First-principles data

When Cu on B's site in h-BN in P63/mmc is calculated with r2SCAN+rVV10, the nearest-neighbor Cu-N distance (charge state +1) is 1.85 angstrom, the Δr(Cu) from the lattice site, q = +1 is 1.13 angstrom, the nearest-neighbor Cu-N distance (charge state -1) is 1.84 angstrom, the Δr(Cu) from the lattice site, q = -1 is 1.21 angstrom, the nearest-neighbor Cu-N distance (charge state -2) is 1.92 angstrom and the Δr(Cu) from the lattice site, q = -2 is 1.44 angstrom.